formula & symmetry & method & theoretical excess of the least direct gap over the band gap in GLLB-SC [eV] \\
\hline
cubic HgPtCs₂ & Fm-3m, cubic & GLLB-SC & 0.00 \\